First-principles data

Calculations on Hf3TiP4 in P3m1 with PET-OMAD-S (machine-learned potential) yield a Voigt–Reuss–Hill shear modulus of 80.75 GPa, a Hill-averaged Young's modulus of 204.6 GPa, a C11 of 209.1 GPa, a C12 of 96.65 GPa, a C13 of 117.2 GPa and a C33 of 243.7 GPa.
Calculations on CoGe2Hf2NiSi2 in No. 1 (ordered P1 structure with 50% unlike-atom pairs) with PET-OMat-S (machine-learned potential) yield a Voigt–Reuss–Hill shear modulus of 37.59 GPa, a Hill-averaged Young's modulus of 103.5 GPa, a maximum zone-centre phonon frequency ω_max of the modelled cell of 363.7 cm-1, a configurational energy relative to the ordered Pm structure containing 75% unlike pairs of 7.511 meV per atom, a Poisson's ratio (Hill) of 0.377 and a longitudinal sound velocity vl (polycrystalline) of 4.495 km/s.
With MACE-MPA-0 (machine-learned potential), we obtain for Co2Ni2Ru3 in No. 166 a Voigt–Reuss–Hill shear modulus of 126.9 GPa, a Hill-averaged Young's modulus of 322.3 GPa, a C11 of 438.0 GPa, a C12 of 159.1 GPa, a C13 of 121.3 GPa and a C33 of 422.1 GPa.
Calculations on PdPtZr10 in No. 12 with PET-OMAD-S (machine-learned potential) yield a Voigt–Reuss–Hill shear modulus of 29.73 GPa, a Hill-averaged Young's modulus of 80.52 GPa, a Poisson's ratio (Hill) of 0.354, a longitudinal sound velocity vl (polycrystalline) of 4.015 km/s, a polycrystalline transverse sound velocity of 1.908 km/s and a Debye temperature ΘD from the average sound velocity of 233.3 K.
With BEEF-vdW, we obtain for Hg3PbTe4 in No. 215 a Voigt–Reuss–Hill shear modulus of 3.45 GPa, a Hill-averaged Young's modulus of 9.92 GPa, a C11 of 32.10 GPa, a C12 of 23.70 GPa and a C44 of 3.02 GPa.
With SevenNet-l3i5 (machine-learned potential), we obtain for Mg3P2 in C2/m a Voigt–Reuss–Hill shear modulus of 24.75 GPa, a Hill-averaged Young's modulus of 65.70 GPa, a Poisson's ratio (Hill) of 0.327, a longitudinal sound velocity vl (polycrystalline) of 6.593 km/s, a polycrystalline transverse sound velocity of 3.340 km/s and a Debye temperature ΘD from the average sound velocity of 409.3 K.
With SevenNet-l3i5+D3(BJ) (machine-learned potential), we obtain for Al2InO6Sc in No. 164 a Voigt–Reuss–Hill shear modulus of 92.44 GPa, a Hill-averaged Young's modulus of 239.5 GPa, a C11 of 299.9 GPa, a C12 of 156.2 GPa, a C13 of 134.9 GPa and a C33 of 305.8 GPa.
Calculations on CoF6GaIn in No. 5 with r²SCAN yield a Voigt–Reuss–Hill shear modulus of 9.47 GPa, a Hill-averaged Young's modulus of 26.38 GPa, a Poisson's ratio (Hill) of 0.393, a longitudinal sound velocity vl (polycrystalline) of 3.599 km/s, a polycrystalline transverse sound velocity of 1.513 km/s and a Debye temperature ΘD from the average sound velocity of 202.4 K.
Calculations on Cd2Hg4S3Se3 in P3m1 with PET-MAD-S 1.6+D3(BJ) (machine-learned potential) yield a Voigt–Reuss–Hill shear modulus of 13.51 GPa, a Hill-averaged Young's modulus of 37.36 GPa, a C11 of 72.57 GPa, a C12 of 47.24 GPa, a C13 of 39.03 GPa and a C33 of 81.76 GPa.
With MACE-MPA-0 (machine-learned potential), we obtain for Cs2WBr6 in Fm-3m a Voigt–Reuss–Hill shear modulus of 4.37 GPa, a Hill-averaged Young's modulus of 10.76 GPa, a C11 of 12.59 GPa, a C12 of 3.70 GPa, a C44 of 4.32 GPa and a Poisson's ratio (Hill) of 0.231.
With r²SCAN, we obtain for Be3CdS3Se in No. 25 a Voigt–Reuss–Hill shear modulus of 43.65 GPa, a Hill-averaged Young's modulus of 111.3 GPa, a Poisson's ratio (Hill) of 0.275, a longitudinal sound velocity vl (polycrystalline) of 6.148 km/s and a polycrystalline transverse sound velocity of 3.423 km/s.
Calculations on Hf3RhCo2Al3 in P-62m with MACE-MPA-0 (machine-learned potential) yield a Voigt–Reuss–Hill shear modulus of 52.94 GPa, a Hill-averaged Young's modulus of 142.8 GPa, a C11 of 233.2 GPa, a C12 of 116.4 GPa, a C13 of 144.2 GPa and a C33 of 162.2 GPa.
Calculations on Fe5Pt4Ni4 in I4/m with MACE-MPA-0 (machine-learned potential) yield a Voigt–Reuss–Hill shear modulus of 78.29 GPa, a Hill-averaged Young's modulus of 206.7 GPa, a C11 of 259.9 GPa, a C12 of 136.6 GPa, a C13 of 168.6 GPa and a C33 of 262.6 GPa.
Calculations on NiCoPd3Al in P-6m2 with PET-OMat-S (machine-learned potential) yield a Voigt–Reuss–Hill shear modulus of 41.83 GPa, a Hill-averaged Young's modulus of 115.3 GPa, a C11 of 250.4 GPa, a C12 of 136.2 GPa, a C13 of 94.08 GPa and a C33 of 277.0 GPa.
Calculations on Ag2NiSiTe4 in No. 121 with MACE-MPA-0 (machine-learned potential) yield a Voigt–Reuss–Hill shear modulus of 13.84 GPa, a Hill-averaged Young's modulus of 37.66 GPa, a C11 of 55.65 GPa, a C12 of 38.30 GPa, a C13 of 39.69 GPa and a C33 of 59.45 GPa.
Calculations on Ag3Mn in No. 221 (fixed MnPt3 cell) with SevenNet-l3i5 (machine-learned potential) yield a Voigt–Reuss–Hill shear modulus of 43.86 GPa, a Hill-averaged Young's modulus of 121.1 GPa, a C11 of 200.8 GPa, a C12 of 153.9 GPa, a C44 of 66.60 GPa and a Poisson's ratio (Hill) of 0.381.
With MACE-MPA-0 (machine-learned potential), we obtain for As7In8Sb in No. 121 a Voigt–Reuss–Hill shear modulus of 19.33 GPa, a Hill-averaged Young's modulus of 51.30 GPa, a C11 of 64.09 GPa, a C12 of 42.37 GPa, a C13 of 42.27 GPa and a C33 of 63.45 GPa.
With SevenNet-0 (machine-learned potential), we obtain for LaRb2Te4Y in No. 10 a Voigt–Reuss–Hill shear modulus of 9.85 GPa, a Hill-averaged Young's modulus of 25.58 GPa, a Poisson's ratio (Hill) of 0.298, a longitudinal sound velocity vl (polycrystalline) of 2.694 km/s, a polycrystalline transverse sound velocity of 1.444 km/s and a Debye temperature ΘD from the average sound velocity of 140.5 K.
Calculations on BiKZn in No. 129 with PBEsol yield a Voigt–Reuss–Hill shear modulus of 10.99 GPa, a Hill-averaged Young's modulus of 28.27 GPa, a C11 of 42.54 GPa, a C12 of 16.92 GPa, a C13 of 13.60 GPa and a C33 of 29.40 GPa.
Calculations on Fe3Sn4 in C2/m with PET-OMat-S (machine-learned potential) yield a Voigt–Reuss–Hill shear modulus of 49.08 GPa, a Hill-averaged Young's modulus of 122.9 GPa, a Poisson's ratio (Hill) of 0.253, a longitudinal sound velocity vl (polycrystalline) of 4.274 km/s, a polycrystalline transverse sound velocity of 2.459 km/s and a Debye temperature ΘD from the average sound velocity of 305.9 K.
With MACE-MPA-0 (machine-learned potential), we obtain for Ge2O6TiZr in No. 6 a Voigt–Reuss–Hill shear modulus of 32.73 GPa, a Hill-averaged Young's modulus of 87.58 GPa, a Poisson's ratio (Hill) of 0.338, a longitudinal sound velocity vl (polycrystalline) of 5.456 km/s, a polycrystalline transverse sound velocity of 2.701 km/s and a Debye temperature ΘD from the average sound velocity of 373.8 K.
Calculations on Ca2CN2H2 in No. 164 with PET-OMat-S (machine-learned potential) yield a Voigt–Reuss–Hill shear modulus of 27.41 GPa, a Hill-averaged Young's modulus of 71.09 GPa, a C11 of 101.4 GPa, a C12 of 26.94 GPa, a C13 of 36.48 GPa and a C33 of 127.4 GPa.
Calculations on CPb2Si11 in No. 44 with PET-OMat-S (machine-learned potential) yield a Voigt–Reuss–Hill shear modulus of 34.74 GPa, a Hill-averaged Young's modulus of 90.31 GPa, a Poisson's ratio (Hill) of 0.300, a longitudinal sound velocity vl (polycrystalline) of 5.417 km/s, a polycrystalline transverse sound velocity of 2.896 km/s and a Debye temperature ΘD from the average sound velocity of 348.8 K.
With EAM (force field), we obtain for Ti3Fe2Pt in P4/mmm (remark: doubtful: it relaxed to a cell whose proportions differ from the given one's by over 8%) a Voigt–Reuss–Hill shear modulus of 38.39 GPa, a Hill-averaged Young's modulus of 105.6 GPa, a C11 of 153.3 GPa, a C12 of 133.9 GPa, a C13 of 134.8 GPa and a C33 of 160.7 GPa.